## bare, unpassivated (-111) surface of the monoclinic polymorph of ZrO2, N atom (in C4H10N; bonded to 2 C, and to Zr of the surface) of reacted Ta(NtBu)(NEt2)3 (split into C12H29N3Ta (on O and Zr) and C4H10N (on Zr)), θ = 0.56 nm⁻²
HSE06 ΔSCF on r2SCAN+rVV10 geometries results
remark: its lab check passed, but had no case like this; other products may be lower
N 1s core-level binding energy (CLBE, from the surface's pre-adsorption vacuum level, aligned to one measured peak): 402.13 eV